First-principles data

bare TiN(100) slab, reaction [C6H13S]* + Mo(CO)6 → [C6H13S]Mo(CO)5* + CO at a full inhibitor layer of hexanethiol (bound by HexSH → C6H13S* + ½ H2; 5.6 per nm²), less one molecule per cell,, surface cell area 1.78 nm², p = 10 Pa by transition-state theory on optB88-vdW//r2SCAN+rVV10 (remark: not checked against measurements; a higher saddle may lie on the way; from a constrained structure, not a true saddle; with estimated vibrations) → Arrhenius activation energy of the reaction from the adsorbed state (250 °C) 2.99 eV, log10 of the rate constant of the reaction from the adsorbed state in s⁻¹ (250 °C) -18.2, log10 of the reaction probability per collision (250 °C) -28.8
a-HfO2 (6.7 OH/nm²), reaction O-H* + Hf(OiPr)4 → O-Hf(OiPr)3* + iPrOH (Hf(OiPr)4 = tetraisopropoxohafnium) at a full inhibitor layer of aniline (bound by aniline + OH* → C6H6N* + H2O; 4.2 per nm²), less one molecule per cell,, surface cell area 1.19 nm², p = 10 Pa by transition-state theory on rev-vdW-DF2//r2SCAN+rVV10 (remark: not checked against measurements; crowded by its periodic images; from a constrained structure, not a true saddle; one patch of a glass that a learned potential made; the true top may be higher; with estimated vibrations) → log10 of the rate constant of the reaction from the adsorbed state in s⁻¹ (250 °C) 1.1
bare Ru(0001) surface, reaction TiBr4 → TiBr4* (between the inhibitors) at a full inhibitor layer of (dimethylamino)trimethylsilane (bound by SiMe3(NMe2) → SiC5H14N* + ½ H2; 1.9 per nm²), in-plane cell area 1.57 nm² by r2SCAN+rVV10 (remark: not checked against measurements; other bonds change too; the inhibitors move aside, over an unknown barrier) → reaction energy (from the separated reactants to the adsorbed products) -2.70 eV
bare W(110), reaction Mo(NMe2)4 → Mo(NMe2)3* + NMe2* (Mo(NMe2)4 = tetrakis(dimethylamido)molybdenum) at a full inhibitor layer of butanethiol (bound by BuSH → C4H9S* + ½ H2; 6.1 per nm²), 1.48 nm² cell, gas at 10 Pa by transition-state theory on rev-vdW-DF2//r2SCAN+rVV10 (remark: not checked against measurements; a surface atom is drawn up, over an unknown barrier; from a constrained structure, not a true saddle; with estimated vibrations) → log10 of the rate constant of the reaction from the adsorbed state in s⁻¹ (250 °C) -78.8
bare Cu(111) surface, reaction Rh(acac)3 → Rh(acac)2* + acac* (Rh(acac)3 = tris(acetylacetonato)rhodium), surface cell area 1.48 nm², p = 10 Pa by transition-state theory on optB88-vdW//r2SCAN+rVV10 (remark: r2SCAN+rVV10 missed its lab check on sticking probabilities; a lower, reacted state exists; with estimated vibrations) → log10 of the net rate per site in s⁻¹, ignoring competing reactions (150 °C) -5.0, log10 of the net rate per site in s⁻¹, ignoring competing reactions (250 °C) -4.6, log10 of the net rate per site in s⁻¹, ignoring competing reactions (350 °C) -4.4, log10 of the net rate per site in s⁻¹, ignoring competing reactions (450 °C) -4.1
a-SiO2 (4.1 OH/nm²), reaction [C6H5O]* + Ru(EtCp)2 → EtCp* + [C6H5O]Ru(EtCp) (Ru(EtCp)2 = bis(ethylcyclopentadienyl)ruthenium) at a full inhibitor layer of phenol (bound by phenol + OH* → C6H5O* + H2O; 4.1 per nm²), in-plane cell area 1.45 nm² by HSE06-D3(BJ)//r2SCAN+rVV10 (remark: not checked against measurements; from a constrained structure, not a true saddle; one patch of a glass that a learned potential made; the slab has a lower form) → transition-state energy (relative to the separated reactants) 5.10 eV, activation barrier (from the adsorbed state) 6.05 eV